DFT results

Within WC, the (110) surface of CoNi2Sn4 [C2/m] (11.3 Å film) is found to have a workfunction of 4.31 eV.
Within HSE06 hybrid DFT, the (110) surface plane of VNi2Zn [P4/mmm] (3.6-Å-thick slab) is found to have a workfunction of 4.34 eV.
The (0001) surface of Sc4RhNi2 [R-3m] (14.4 Å film) was studied in DFT-LDA, where its workfunction equals 2.02 eV.
A two-dimensional (2D) nanosheet of TaCoTe2 [P21/c] (2-layer) was studied in HSE06+D3(BJ), where its workfunction equals 4.63 eV.
The (100) surface plane of ordered Zr0.5Ti0.5Sb [P21] (11.0-Å-thick slab) was studied in GGA-PBEsol, where its workfunction equals 3.91 eV.
The (0001) surface of ZrTi6Ge4 [R-3m] (21.1 Å film) was studied in HSE12s, where its workfunction equals 4.63 eV.
Within r2SCAN meta-GGA, the (110) surface plane of Pd5CuIn4 [P4/mmm] (6.8-Å-thick slab) is found to have a workfunction of 4.57 eV.
Within GGA-PBEsol, a (100) film of LaPtRhGe2 (about 8 Å thick (on the ordered crystal's own axes), with Ni for the outermost Pt) is found to have a workfunction of 3.99 eV.